Calculated properties

CaSeO4 [Pmn2_1] by DFT (PBEsol) -> V/N 14.3 Å³ per atom
Sc2Pt2BiSb [P-4m2] by DFT (r2SCAN) -> V/N 22.1 Å³ per atom